DFT results

V_{O}-mediated F_{O} diffusion in α-Al2O3 (R-3c) (path: the lowest for long-range travel, charge +3) was studied in DFT (PBEsol) (remark: the pair may not be bound; a rival form or path lies close; not checked against measurements), where its ΔP_min, lowest principal value of the transition-state elastic dipole tensor less the orientational average of the ground-state one (P > 0 for expansion) equals -4.5 eV, its middle eigenvalue of ΔP = P_saddle − ⟨P_ground state⟩, with ⟨ ⟩ the average over orientations (positive for lattice expansion) equals 1.9 eV and its largest eigenvalue of ΔPij = Pij(saddle) − ⟨Pij(ground state)⟩ averaged over orientations (positive for lattice expansion) equals 11.3 eV.
Within r2SCAN ΔSCF on HSE06 geometries, a Si atom (bonded to 3 N at 1.80 to 2.12 Å; 3.4 Å from the defect's centre; 6.3 Å into the amorphous Si3N4 from the interface) at an N vacancy (charge -2; spin moment 1 μB; 4.6 Å into the amorphous Si3N4 from the interface) in a stack of SiO2 film on Si3N4 (remark: atoms' shifts narrowly missed their lab check; one small model of the interface; the mean of any spin-split line; atoms move off their sites; the frozen core made Si's shifts 12% too large in test molecules) is found to have a Si 2p BE shift vs. the same atom without the defect of -2.64 eV.
HfCl4 adsorbed on a full inhibitor layer of 3-hexyne (bound by hexyne + H* → C6H11*; 2.7 per nm²), less one molecule per cell, on amorphous MoO3 with 4.1 × 10¹⁴ OH/cm² (model of Mo native oxide) (1.46 nm² cell, gas at 10 Pa) was studied in transition-state theory on optB88-vdW//r2SCAN+rVV10 (remark: not checked against measurements; one patch of a glass that a learned potential made; with estimated vibrations), where its log10 of the fractional coverage of physisorbed or chemisorbed intact molecules in equilibrium with the gas at 250 °C, not counting reactions equals -3.0.
Within HSE06 on r2SCAN geometries, an In atom (bonded to 5 O at 2.10 to 2.23 Å) in amorphous InGaZnO4 generated with a cooling rate of 270 K/ps (defect-free, quenched sample 4) (remark: such values missed their lab check, which had only other elements; a learned potential made the glass) is found to have a ¹¹⁵In C_Q of -69 MHz.
A Si_{Ga} center in α-GaN (charge +1, C3v symmetry, local vibrational mode: the highest of 5, 2-fold degenerate) was studied in DFT (r2SCAN) (remark: may lie within the host's longitudinal optical band), where its KE(defect Si)/KE(mode) equals 0.25, its KE(N)/KE(mode) for N at 1.78 Å from defect Si (maximum over 3 such atoms) equals 0.22, its fractional contribution to the mode's kinetic energy from the 2nd largest contributor of 3 nitrogen atoms 1.78 Å from the defect's silicon equals 0.22 and its mode kinetic energy fraction on N at 1.78 Å from the defect Si atom (3rd highest value among 3 such neighbors) equals 0.09.
gaseous NHNH (10 Pa in 100 Pa of N2) was studied in unimolecular rate theory on ωB97M-V//PBE0-D3(BJ) (remark: this method missed its lab check on main-group rates; faster routes may be missing), where its upper bound on the total one-step unimolecular decomposition rate constant, as log10(k/s⁻¹), at 100 °C equals -26.1, its upper bound on the total one-step unimolecular decomposition rate constant, as log10(k/s⁻¹), at 200 °C equals -18.5, its upper bound on the total one-step unimolecular decomposition rate constant, as log10(k/s⁻¹), at 300 °C equals -13.5 and its upper bound on the total one-step unimolecular decomposition rate constant, as log10(k/s⁻¹), at 400 °C equals -10.0.
Within CCSD(T)//ωB97X-D3(BJ), electron-impact ion-pair formation from gas-phase SbCl5 giving SbCl4⁺ and Cl⁻ (remark: not checked against measurements) is found to have a thermodynamic threshold energy at 0 K of 7.05 eV.
wurtzite GaN with Lu on 16.7% of the cation sites ((0001) film at +1% biaxial strain, one quasi-random Ga40Lu8N48 cell) was studied in r2SCAN+rVV10 (remark: not checked against measurements), where its electromechanical coupling coefficient k_t² equals 7.0 %.
MnP-type PtSi (r2SCAN structure, axes b < a < c) was studied in r2SCAN + Boltzmann transport with a constant relaxation time (remark: this method missed its lab check on Hall coefficients for a constant mean free path; the lattice has imaginary phonons at 295 K in one or more functionals; the mean Hall coefficient's sign depends on the scattering that is assumed), where its ordinary low-field Hall coefficient RH for B ∥ a at 295 K (negative for electrons) equals 2.32 ×10⁻¹⁰ m³/C, its ordinary Hall coefficient R0 at 295 K in a weak field parallel to b (negative for electron-like carriers) equals -3.78 ×10⁻¹⁰ m³/C, its RH (ordinary, B → 0, B ∥ c, T = 295 K, negative if electron-like) equals 2.85 ×10⁻¹⁰ m³/C and its ordinary Hall effect (OHE) coefficient averaged over orientations at 295 K (weak field, negative for electrons) equals 0.462 ×10⁻¹⁰ m³/C.
Within harmonic transition-state theory on RPBE//rev-vdW-DF2, the loss of one F atom from adsorbed Al(CH3)F to the Mo(111) surface, leaving Al(CH3)* and F* is found to have a log10 k_fwd (s⁻¹) at 200 °C of 7.9, a log10 k_fwd (s⁻¹) at 300 °C of 8.8, a log10 k_fwd (s⁻¹) at 400 °C of 9.4 and a log10 of the reverse rate coefficient in s⁻¹ per surface site at 300 °C, for unit coverages of the reacting species of 10.0.
Within DFT (r2SCAN), an In atom (bonded to 4 O; to 5 O without the defect; 3.94 Å from the defect) at an O vacancy holding one H (charge -1; as H on metal; the missing O was bonded to 3 In; nearest metals In at 2.1 Å, In at 2.1 Å, In at 3.1 Å, In at 3.6 Å and Ga at 3.7 Å) in amorphous mixed oxide of indium, gallium and zinc in the atomic proportions 10:1:1 (remark: such values missed their lab check, which had only other elements; a learned potential made the glass; it may ionize in a larger cell; metals trap two of the electrons, and in HSE06 such forms are almost never as stable as charge +1; includes a lasting rearrangement of the glass) is found to have a ¹¹⁵In C_Q of -167 MHz and an electric field gradient asymmetry parameter of 0.85.
the gas-phase reaction GeF4(SMe2) → GeF4 + Me2S was studied in ωB97M-V//PBE0-D3(BJ) (remark: not checked against measurements), where its BDE at 298 K equals 43.9 kJ/mol, its ΔG_rxn at 298 K and 1 bar equals 0.0 kJ/mol, its ΔG_rxn at 500 K and 1 bar equals -31 kJ/mol and its ΔG_rxn at 700 K and 1 bar equals -61 kJ/mol.
An ordered monolayer of the phosphonic acid C11H26NO3P (R-PO(OH)2 → RPO3H* + H*, R = 11-aminoundecyl, H* on a surface anion) on bare monoclinic HfO2(-111) substrate was studied in r2SCAN+rVV10 on rev-vdW-DF2 geometries (remark: not checked against measurements; a small difference, which magnifies errors; at one density or more, a proton has passed between the heads, so the equation gives their average form; at one density or more, protons moved, so the layer isn't quite the equation's product), where its ΔE_rxn per additional molecule for a coverage change from 2.29 to 4.58 nm⁻² (exothermic if negative) equals -2.9 eV.
Within B2GP-PLYP-D3(BJ)//ωB97X-D3(BJ), the gas-phase reaction e + Mn(CO)3 → CO⁺ + Mn(CO)2 + 2e (remark: not checked against measurements; spin-contaminated) is found to have a thermodynamic threshold energy at 0 K of 14.73 eV.
Within PBE0-D3(BJ), gaseous ReO3Cl is found to have a magnitude of the dipole moment of 1.81 D, a HOMO eigenvalue of -10.10 eV, a calculated HOMO-LUMO separation of 6.74 eV, a zero-point vibrational correction of 29.9 kJ/mol, a standard entropy S° at 298 K of 321 J/(mol K) and a harmonic vibrational frequency of the most intense IR band of 1031 cm^-1.
Within RPBE//r2SCAN+rVV10, the etch step (*O)2SiF2 + CHF3(g) → (*O)SiF3 + *OCHF2 (CHF3 breaking the Si-O back bond; once the site has reacted with 1 HF) on (101) surface of α-cristobalite SiO2 with a single-silanol density of 4.9 nm⁻² (1.63 nm² cell) (remark: r2SCAN+rVV10 missed its lab check on barriers) is found to have an activation energy Ea with respect to the adsorbed reactant state of 2.62 eV, a transition-state energy relative to the separated reactants of 2.80 eV, a back-reaction barrier of 1.99 eV and an overall Ea (max. rise from any state to a later state) of 2.80 eV.